DFT results

Within PBE0-D3(BJ)//ωB97X-D3(BJ), the gas-phase abstraction WH2Cp2 + Cl → WHCp2 + HCl (remark: the same calculation in ωB97M-V missed its lab check on transition metals' reaction enthalpies; strong spin-orbit coupling is left out) is found to have an enthalpy change of the reaction at 298 K of -126.7 kJ mol⁻¹.

Within CCSD(T)//ωB97X-D3(BJ), the gas-phase ligand exchange NbF5 + SiH2Cl2 → NbClF4 + SiH2ClF (remark: not checked against measurements) is found to have an enthalpy change of the reaction at 298 K of -20.8 kJ mol⁻¹.

Within r²SCAN-D4//PBE0-D3(BJ), the gas-phase reaction SiH3OCH3 → SiH2OCH3 + H (remark: not checked against measurements) is found to have a reaction enthalpy ΔrH at T = 298 K of 367.1 kJ mol⁻¹.

Within ωB97M-V//ωB97X-D3(BJ), the gas-phase oxidative addition CoCp(CO) + SiH2Cl2 → CoH(SiHCl2)Cp(CO) (remark: this method missed its lab check on transition metals' reaction enthalpies) is found to have an enthalpy change of the reaction at 298 K of -91.0 kJ mol⁻¹, a ΔG_rxn (100 °C, 1 bar) of -17.7 kJ mol⁻¹, a ΔG_rxn (200 °C, 1 bar) of 2.6 kJ mol⁻¹, a ΔG_rxn (300 °C, 1 bar) of 22.8 kJ mol⁻¹ and a ΔG_rxn (400 °C, 1 bar) of 42.9 kJ mol⁻¹.

Within PBE0-D3(BJ)//ωB97X-D3(BJ), the reaction SiH(CH3)3(g) + Si2H6(g) → CH3Si(CH3)2SiH3(g) + SiH4(g) (remark: not checked against measurements) is found to have an enthalpy change of the reaction at 298 K of 2.5 kJ mol⁻¹.

Within ωB97M-V//PBE0-D3(BJ), the gas-phase reaction PBr3 + H2O → PBr2(OH) + HBr (remark: not checked against measurements) is found to have a reaction enthalpy ΔHr at T = 298 K of -19.7 kJ mol⁻¹, a Gibbs free energy change of the reaction at 298 K and 1 bar of -20 kJ mol⁻¹, a Gibbs free energy change of the reaction at 500 K and 1 bar of -21 kJ mol⁻¹ and a Gibbs free energy change of the reaction at 700 K and 1 bar of -23 kJ mol⁻¹.

the gas-phase reaction SiCl(CH3)3 + SiH(OSiH3)3 → SiH(CH3)3 + SiCl(OSiH3)3 (second reactant: a molecular model of a hydride; surface modeled: silica) was studied in ωB97M-V//ωB97X-D3(BJ) (remark: not checked against measurements), where its enthalpy change of the reaction at 298 K equals 10.6 kJ mol⁻¹, its ΔG_rxn (100 °C, 1 bar) equals 3.6 kJ mol⁻¹, its ΔG_rxn (200 °C, 1 bar) equals 2.5 kJ mol⁻¹, its ΔG_rxn (300 °C, 1 bar) equals 1.4 kJ mol⁻¹ and its ΔG_rxn (400 °C, 1 bar) equals 0.5 kJ mol⁻¹.

the gas-phase reaction Ir(EtCp)(CO)2 + NH3 → Ir(NH2)(CO)2 + EtCpH was studied in r²SCAN-D4//PBE0-D3(BJ) (remark: not checked against measurements), where its reaction enthalpy ΔHr at T = 298 K equals 140.4 kJ mol⁻¹.

the gas-phase reaction Ru(EtCp)(dmpd) + Si(OH)4 → Ru(OSi(OH)3)(EtCp) + Hdmpd (second reactant: a molecular model of a silanol, in a model with no Si-H; surface modeled: silica; Hdmpd: 2,4-dimethyl-1,3-pentadiene, dmpd: 2,4-dimethylpentadienyl) was studied in ωB97M-V//ωB97X-D3(BJ) (remark: not checked against measurements; the new group bends back onto the metal, which a surface may not allow), where its enthalpy change of the reaction at 298 K equals 142.0 kJ mol⁻¹, its ΔG_rxn (100 °C, 1 bar) equals 125.2 kJ mol⁻¹, its ΔG_rxn (200 °C, 1 bar) equals 121.8 kJ mol⁻¹, its ΔG_rxn (300 °C, 1 bar) equals 118.6 kJ mol⁻¹ and its ΔG_rxn (400 °C, 1 bar) equals 115.7 kJ mol⁻¹.

Within ωB97M-V//PBE0-D3(BJ), the gas-phase reaction Rh(acnac)3 + H2 → RhH(acnac)2 + Hacnac (acnac: 4-methylamino-3-penten-2-onato) (remark: not checked against measurements) is found to have a reaction enthalpy ΔHr at T = 298 K of 64.4 kJ mol⁻¹, a Gibbs free energy change of the reaction at 298 K and 1 bar of 30 kJ mol⁻¹, a Gibbs free energy change of the reaction at 500 K and 1 bar of 7 kJ mol⁻¹ and a Gibbs free energy change of the reaction at 700 K and 1 bar of -14 kJ mol⁻¹.

the gas-phase reaction SnMe(NMe2)3 + HF → SnF(NMe2)3 + CH4 was studied in ωB97M-V//PBE0-D3(BJ) (remark: not checked against measurements), where its reaction enthalpy ΔHr at T = 298 K equals -84.5 kJ mol⁻¹, its Gibbs free energy change of the reaction at 298 K and 1 bar equals -84 kJ mol⁻¹, its Gibbs free energy change of the reaction at 500 K and 1 bar equals -83 kJ mol⁻¹ and its Gibbs free energy change of the reaction at 700 K and 1 bar equals -82 kJ mol⁻¹.

the gas-phase reaction Al(N(CH3)2)2(Me-amd) → Al(CH3NC(CH2)NCH3)(N(CH3)2) + HN(CH3)2 (Me-amd: N,N'-dimethylacetamidinate) was studied in r²SCAN-D4//PBE0-D3(BJ) (remark: not checked against measurements), where its reaction enthalpy ΔrH at T = 298 K equals 227.7 kJ mol⁻¹.

the gas-phase reaction GaMe3 + H2O → GaMe2(OH) + CH4 was studied in r²SCAN-D4//PBE0-D3(BJ) (remark: not checked against measurements), where its reaction enthalpy ΔHr at T = 298 K equals -91.0 kJ mol⁻¹.

the gas-phase reaction TeH(OEt) → TeH(OH) + C2H4 was studied in ωB97M-V//PBE0-D3(BJ) (remark: not checked against measurements), where its reaction enthalpy ΔHr at T = 298 K equals 62.1 kJ mol⁻¹, its Gibbs free energy change of the reaction at 298 K and 1 bar equals 17 kJ mol⁻¹, its Gibbs free energy change of the reaction at 500 K and 1 bar equals -15 kJ mol⁻¹ and its Gibbs free energy change of the reaction at 700 K and 1 bar equals -46 kJ mol⁻¹.

Within PW6B95-D3(BJ)//ωB97X-D3(BJ), gas-phase ligand exchange between TaF5 and Zn(C2H5)2 to form Ta(C2H5)F4 and Zn(C2H5)F (remark: not checked against measurements) is found to have an enthalpy change of the reaction at 298 K of 39.1 kJ mol⁻¹.

Within PBE0-D3(BJ), the gas-phase reaction V(nPr)4 → VH(nPr)3 + propene (remark: not checked against measurements) is found to have a reaction enthalpy ΔHr at T = 298 K of 135.3 kJ mol⁻¹ and an entropy of reaction, ΔS_rxn (T = 298 K, P = 1 bar) of 184 J/(mol K).

Within PBE0-D3(BJ), the gas-phase reaction Zr(N(CH3)2)3Cp → Zr(N(CH3)2)3 + Cp (remark: not checked against measurements) is found to have a reaction enthalpy ΔrH at T = 298 K of 391.7 kJ mol⁻¹ and a ΔS_reaction (T = 298 K, P = 1 bar) of 205 J/(mol K).

the gas-phase reaction Pt(CH2CHCH2)2 → PtH(CH2CHCH2) + CH2CCH2 was studied in ωB97M(2)//PBE0-D3(BJ) (remark: not checked against measurements), where its reaction enthalpy ΔrH at T = 298 K equals 287.2 kJ mol⁻¹.

the gas-phase reaction Li(OEt) → Li(OH) + C2H4 was studied in CCSD(T)//PBE0-D3(BJ) (remark: not checked against measurements), where its reaction enthalpy ΔHr at T = 298 K equals 52.1 kJ mol⁻¹.

the gas-phase reaction SiBr3N(CH3)2 → SiBr2N(CH3)2 + Br was studied in ωB97M(2)//PBE0-D3(BJ) (remark: not checked against measurements), where its reaction enthalpy ΔrH at T = 298 K equals 380.6 kJ mol⁻¹.

the gas-phase reaction SbH2(OtBu) → SbH2(OH) + Me2C=CH2 was studied in r²SCAN-D4//PBE0-D3(BJ) (remark: not checked against measurements), where its reaction enthalpy ΔHr at T = 298 K equals 61.9 kJ mol⁻¹.

the gas-phase reaction CH2NH → CHNH + H was studied in r²SCAN-D4//PBE0-D3(BJ) (remark: not checked against measurements), where its reaction enthalpy ΔrH at T = 298 K equals 381.4 kJ mol⁻¹.

the gas-phase reaction SiHBr3 → SiBr2 + HBr was studied in rev-vdW-DF2//PBE0-D3(BJ) (remark: not checked against measurements), where its reaction enthalpy ΔrH at T = 298 K equals 192.8 kJ mol⁻¹.

Within r²SCAN-D4//ωB97X-D3(BJ), the gas-phase ligand exchange WOF4 + Al(CH3)3 → WO(CH3)F3 + Al(CH3)2F (remark: not checked against measurements) is found to have an enthalpy change of the reaction at 298 K of -57.2 kJ mol⁻¹.

Within PW6B95-D3(BJ)//ωB97X-D3(BJ), the gas-phase reaction Si(CH3)3(OCH3) + B(OH)(OSiH3)2 → Si(CH3)3(OB(OSiH3)2) + CH3OH (second reactant: a molecular model of boron's hydroxyl; surface modeled: silica) (remark: not checked against measurements) is found to have an enthalpy change of the reaction at 298 K of -11.1 kJ mol⁻¹.

Within ωB97M(2)//PBE0-D3(BJ), the gas-phase reaction PtHMe(cod) → Pt(cod) + CH4 (cod: 1,5-cyclooctadiene) (remark: not checked against measurements) is found to have a reaction enthalpy ΔHr at T = 298 K of 179.4 kJ mol⁻¹.

the gas-phase reaction SiH3OCH3 → SiH3O + CH3 was studied in optB88-vdW//PBE0-D3(BJ) (remark: not checked against measurements), where its reaction enthalpy ΔrH at T = 298 K equals 372.9 kJ mol⁻¹.

Within r²SCAN-D4//PBE0-D3(BJ), the gas-phase reaction InCp + NH3 → In(NH2) + CpH (remark: not checked against measurements) is found to have a reaction enthalpy ΔHr at T = 298 K of 120.4 kJ mol⁻¹.

the gas-phase reaction Ir(hfac)(CO)2 + H2 → IrH(CO)2 + Hhfac (hfac: hexafluoroacetylacetonato) was studied in ωB97M(2)//PBE0-D3(BJ) (remark: not checked against measurements), where its reaction enthalpy ΔHr at T = 298 K equals 205.1 kJ mol⁻¹.

the gas-phase reaction AlMe2(OiPr) + HF → AlMe2F + iPrOH was studied in PBE0-D3(BJ) (remark: not checked against measurements), where its reaction enthalpy ΔHr at T = 298 K equals -49.5 kJ mol⁻¹ and its entropy of reaction, ΔS_rxn (T = 298 K, P = 1 bar) equals 36 J/(mol K).

Within ωB97M(2)//PBE0-D3(BJ), the gas-phase reaction Sc(Me-amd)3 → Sc(Me-amd)2 + Me-amd (Me-amd: N,N'-dimethylacetamidinate) (remark: not checked against measurements) is found to have a reaction enthalpy ΔrH at T = 298 K of 465.4 kJ mol⁻¹.

the gas-phase oxidative addition Rh(MeCp) + H2O → RhH(MeCp)(OH) was studied in r²SCAN-D4//ωB97X-D3(BJ) (remark: the same calculation in ωB97M-V missed its lab check on transition metals' reaction enthalpies), where its enthalpy change of the reaction at 298 K equals -164.4 kJ mol⁻¹.